Calculated properties

Zr₅Te₄ in I4/m, zirconium-site lutetium (Lu(Zr)) (7-fold site), 1 in 15 by HSE03 => DOS within ~0.4 eV of E_F 0.579 states/eV per atom